Calculated properties

Crystal  System  Functional  Remark  Result
free-standing (011) slab of polar orthorhombic (Pca21) ZrO2 with 8 cation layers  polar along c, F⁻ addition (positive face) paired with O-to-F exchange (negative face), 1 of each per cell, in-plane area 38 Å²  one-shot HSE06 on r2SCAN+rVV10 orbitals and geometries  not checked against measurements; the k-mesh can miss a band edge  E_vac − E_CBM(bulk) at the positive polar face 3.63 eV; electron affinity χ of the negatively poled surface, referenced to the bulk conduction band minimum 1.67 eV
slab model of the antipolar orthorhombic Pbca HfO2 (100) surface (free-standing, 6 cation layers)  hkl for a 10.0 × 5.2 × 5.0 Å cell, adsorbate-free, in-plane cell optimized, areas quoted as cleaved  one-shot HSE06 on r2SCAN+rVV10 orbitals and geometries  not checked against measurements; the k-mesh can miss a band edge  depth of the bulk conduction band minimum below the mean vacuum level of the two faces 2.64 eV
m-Hf0.5Zr0.5O2 (-111) slab in vacuum (P21/c, 5 cation layers)  layer-by-layer Hf/Zr alternation, 1 O per surface exchanged for Cl (2 Cl per O) in a 44 Å² cell  one-shot HSE06 on r2SCAN+rVV10 orbitals and geometries  not checked against measurements; the k-mesh can miss a band edge  bulk-based electron affinity of the surface with the higher vacuum level 3.35 eV; bulk-referenced electron affinity (lower-vacuum-level side) 3.33 eV